Computed values

| Crystal | Space group | System | Method | Remark | Result |
|---|---|---|---|---|---|
| F9 Ga2 Sc1 | P-3m1, no. 164 | - | DFT-PBEsol | doubtful: two programs disagree under PBEsol | hole mass (harmonic mean over directions) 2.867 m_e; Poisson's ratio (Hill average) 0.300; longitudinal speed of sound in a polycrystal 7.244 km/s |
| Ga2 S1 Te2 | Imm2, no. 44 | (100)-oriented surface, d_slab = 12.3 Å | SG4 | - | ionization energy 5.40 eV |
| Mo1 S1 Se3 W1 | P2/m, no. 10 | freestanding sheet, number of layers: 1 | HSE06+D3 | - | calculated smallest direct gap 2.076 eV |
| Bi3Sb3Te8 | C2/m | - | hybrid DFT (HSE06) | - | calculated band gap 0.00 eV |
| Ag1 La1 Se3 Sr1 | C2/m, no. 12 | Y_La defect, 1/6 substitution | DFT (r2SCAN) | - | lattice constant a 18.68 Å; lattice constant b 4.235 Å; lattice constant c 8.705 Å; mean distance from the doped site to its 6 nearest neighbours 2.894 Å; change in volume per atom -1.244 % |
| Ir1 Na1 S2 | P-3m1, no. 164 | (10-10)-oriented surface, d_slab = 15.7 Å | SCAN | - | electron affinity 4.11 eV |
| 2Ha-TaSe2 | - | Zr_Ta defect, 7.14% Zr-doped | DFT (LDA) | doubtful: the cells may differ in a second way, such as a distortion that only some of them made, so their differences needn't come from the stated change | density of states within about 0.4 eV of the Fermi level 0.620 states/eV per atom |
| Ge1 Mg2 N4 Sn1 | Pc, no. 7 | - | HSEsol | - | calculated widest gap near the Fermi level 3.005 eV; calculated gap between filled and empty levels 3.005 eV |
| TaPd2 | I4/mmm | - | r2SCAN+SOC | - | density of states within about 0.2 eV of the Fermi level 0.450 states/eV per atom; mean Fermi velocity 4.399 10⁵ m/s |
| Hf2 Sb3 Sn1 | P-4m2, no. 115 | neutral Vac_Sb defect (8-fold site), 24-atom cell, chemical potentials of the pure elements | BLYP | doubtful: it includes the strain energy of another functional's geometry | defect formation energy -0.89 eV |
| Ga2 In1 O6 Sc1 | C2/c, no. 15 | - | MACE-MPA-0 (machine-learned potential) | - | energy of formation -2.37 eV/atom |
| Li1 Na1 O2 Zn1 | C2/m, no. 12 | (100)-oriented surface, d_slab = 10.5 Å | DFT (r2SCAN) | - | electron affinity 1.82 eV |